First-principles data

## tetragonal YMg8Cu4 [I4/mmm, tetragonal], (112) face
r2SCAN results
workfunction: 3.49 eV

## orthorhombic YPt2Ge [Pnma, orthorhombic], (211) face
r²SCAN+rVV10 results
workfunction: 4.26 eV